At the one-shot HSE06 on r2SCAN+rVV10 orbitals and geometries level, a freestanding (001)-oriented monoclinic Hf0.5Zr0.5O2 (P21/c) thin film with a thickness of 6 cation layers (Hf and Zr in alternate planes, 2×1 cell, bare, doped with 1 Ba for Hf and 1 O vacancy per 53 Å² cell, dopants in the second cation layer at the face with the lower vacuum level before doping) (remark: the same calculation in r2SCAN+rVV10 missed its lab check) shows a ΔE_seg(Ba) relative to the central layer, negative favors segregation of -1.233 eV per Ba.